Computed values

Mg8Te3SSe4 (R-3m, no. 166) was studied in HSE06 hybrid DFT, where its calculated bandgap equals 1.35 eV.